First-principles data

crystal	space group	system	method	remark	result
Ge2Sb4SeTe7	Cm	sheet, 1 layer	SevenNet-0 (machine-learned potential)	doubtful: it includes the strain energy of another functional's geometry	formation enthalpy -0.15 eV per atom
MnP-type ZrTe	-	(001) face, 14.1 Å thick film	DFT (PBEsol)	doubtful: it includes the strain energy of another functional's geometry	surface energy γ 1.22 J m-2
Fe4Co	#139	(001) face, 21.1 Å thick film	r²SCAN+rVV10	doubtful: it includes the strain energy of another functional's geometry	surface energy γ 2.97 J m-2
HfZr3Se8	#164	two-dimensional crystal, 3 ML	rev-vdW-DF2	-	calculated minimum direct band gap 0.258 eV